First-principles data

NaTlIn2C2 [P-6m2], Zn substituting for Tl, 1 in 4 by WC => near-Fermi-level density of states (DOS, window half-width ≈ 0.4 eV) 0.275 states/eV per atom
rocksalt zirconium(IV) carbide by GGA-PBEsol => near-Fermi-level density of states (DOS, window half-width ≈ 0.4 eV) 0.160 states/eV per atom
ZrSnTe4 [P-3m1, trigonal], Al(Sn) defect, substitution level 1/4 by DFT-LDA => near-Fermi-level density of states (DOS, window half-width ≈ 0.4 eV) 0.407 states/eV per atom
Li2LuIn [Fm-3m, cubic], V(Lu) (q = 0) defect, 32-atom host supercell by GGA-PBEsol => near-Fermi-level density of states (DOS, window half-width ≈ 0.4 eV) 0.339 states/eV per atom
Ta2NbN3 [Amm2, orthorhombic], C(N) defect (next to 4 Nb and 2 Ta), substitution level 1/15 by GGA-PBE (remark: doubtful) => near-Fermi-level density of states (DOS, window half-width ≈ 0.4 eV) 0.170 states/eV per atom
LaFe4Sb12 [Im-3, cubic] by GGA-PBE (remark: doubtful) => near-Fermi-level density of states (DOS, window half-width ≈ 0.4 eV) 0.365 states/eV per atom, spin polarisation in the vicinity of the Fermi level -43.42 %
PtNiSi2 [Pmc21], Cu substituting for Ni, 1 in 8 by GGA-PBE => near-Fermi-level density of states (DOS, window half-width ≈ 0.4 eV) 0.275 states/eV per atom
orthorhombic palladium monogermanide by optB88-vdW => near-Fermi-level density of states (DOS, window half-width ≈ 0.4 eV) 0.294 states/eV per atom
cubic rhenium(VI) oxide [Pm-3m, cubic], W(Re) defect, substitution level 1/8 by GGA-PBEsol (remark: doubtful: the k-mesh, or the interpolation on it, may be too coarse) => near-Fermi-level density of states (DOS, window half-width ≈ 0.4 eV) 0.216 states/eV per atom
Ir11Ni [P-6m2, hexagonal], Cu(Ir) defect (site 5 of 6), x_Cu = 2.27% by GGA-PBE => near-Fermi-level density of states (DOS, window half-width ≈ 0.4 eV) 1.265 states/eV per atom
Nb3MoS8 [Cm, monoclinic] by PBE+D3(BJ) => near-Fermi-level density of states (DOS, window half-width ≈ 0.4 eV) 0.515 states/eV per atom
NaLiPd6 [C2/m], Pt substituting for Pd (next to 3 Li, 1 Na and 8 Pd), under +2% of biaxial strain in the (001) plane ({101} on the underlying tetragonal axes), 16.7% Pt by optB88-vdW => near-Fermi-level density of states (DOS, window half-width ≈ 0.4 eV) 0.954 states/eV per atom